DFT results

r²SCAN on HSE06 geometries gives a Mo dopant on an In site in bixbyite In₂O₃ (charge +1, spin 1, on the In site with 6 O at a mean 2.19 Å, about C2 symmetry, nucleus: O with 1 Mo at 2.01 Å and 3 In at 2.24 to 2.30 Å, 2.01 Å from the atom with the most spin, mean of 2 alike) (remark: in a test radical the isotropic part was over 25% off the all-electron value) an a_iso(¹⁷O) of -1.77 MHz and an anisotropic ¹⁷O hyperfine coupling constant b (A∥ = a + 2b) of -2.69 MHz. rev-vdW-DF2//r²SCAN+rVV10 gives the ligand transfer F* + Htfac → tfac* + HF (tfac = trifluoroacetylacetonate), which hands tfac to a top Si atom (originally bonded to 3 O and 1 F) on α-cristobalite SiO₂(101) with an F coverage of 4.9 nm⁻² (1.63 nm² cell) (remark: not checked against measurements) a reactant adsorption energy before reaction (negative means binding) of -0.45 eV, a reaction energy to the adsorbed products, referenced to the separated reactants, excluding desorption of 0.84 eV and a reaction energy from the separated reactants to the separated products, in the surface's lowest form found of 0.67 eV. r²SCAN+rVV10 gives a Si dangling bond (backed by two Si and one Ge) near the interface of HfO2/SiO2 on Si0.75Ge0.25(001) strained to Si (0.4 Å into the Si0.75Ge0.25 from interface 1, the upper (001) face of Si0.75Ge0.25 against SiO2, total charge 0, reaction: Si-H + H2O → Si-OH + H2) (remark: one path at one site in one model; the products have a lower arrangement; not checked against measurements) an energy of the final state relative to the initial state of 1.50 eV. HSE06 on r²SCAN geometries gives an O atom (bonded to 4 In; 3.54 Å from the defect) at an O vacancy (charge 0; the missing O was bonded to 3 In; nearest metals In at 1.8 Å, In at 1.9 Å, In at 2.4 Å, Zn at 3.0 Å and In at 3.8 Å) in amorphous In-Zn oxide (In:Zn = 5:1) (remark: such values missed their lab check; a learned potential made the glass) a C_Q (e²qQ/h) of ¹⁷O of 1.24 MHz.